First-principles data

LDA on r2SCAN+rVV10 geometries gives a free-standing (001) slab of polar orthorhombic (Pca21) HfO$_2$ with 6 cation layers (polar axis c, 1×2 cell, with 2 × (OH⁻ added on the positive face and H⁺ added on the negative face), doped with 1 N for O and 1 F for O per 52 Å² cell, dopants in the outermost cation layer at the polarization's positive face) (remark: not checked against measurements; includes a lasting rearrangement of the host) a solution energy (taking up HF and NH3 and giving off H2O) of 0.686 eV per N.